DFT results

Task: estimate the an independent-particle absorption spectrum (r2SCAN+rVV10, shifted to HSE06's gap) result for Rb2H(OH) [Cm] (gap: HSE06, wavelength: 589, thickness: 500).
Answer: calculated blueshift of the optical absorption onset from the electronic band gap 0.02 eV, refractive index n (λ = 589 nm) 1.65 and refractive-index anisotropy at 589 nm 0.038

Task: estimate the an independent-particle absorption spectrum (r2SCAN+rVV10, shifted to HSE06's gap) result for caesium auride (CsAu) [Pm-3m, No. 221].
Answer: independent-particle electronic dielectric constant 6.44, variation of the optical absorption onset with polarisation 0.00 eV and calculated blueshift of the optical absorption onset from the electronic band gap 0.59 eV

Q: What does r2SCAN, of the electrons alone, at long wavelengths give for NaLiN2O6 [Pc, No. 7]?
A: The refraction index is 1.533 and the refractive index anisotropy (Δn) is 0.238.

Q: What does r2SCAN give for BeZnCl4 [I-4, No. 82]?
A: The calculated VBM–CBM gap is 5.59 eV.

Q: What does r2SCAN+rVV10 give for NiTiK2H6 [P-3m1, No. 164]?
A: The largest atomic magnetic moment is 1.16 μ_B, the saturation magnetisation μ_0M_s is 0.00 T and the energy of the lowest non-ferromagnetic order relative to the ferromagnetic state is -123.4 meV per magnetic atom.

Q: What does r2SCAN give for USb2O6 [C2/m, No. 12]?
A: The high-frequency dielectric constant is 5.26.

Task: estimate the DD-r2SCANH with spin-orbit coupling result for sulvanite-type copper tantalum telluride.
Answer: calculated VBM–CBM gap 1.70 eV

Q: What does r2SCAN give for Pd2Mg5Ca2Na [P4/mbm, No. 127]?
A: The width of the spectral range with hyperbolic behavior is 0.00 eV, the C* is 11, the color coordinate L* is 90, the CIELAB a* is -2, the b* component in CIE L*a*b* color space is 11 and the lowest principal plasma energy is 4.60 eV.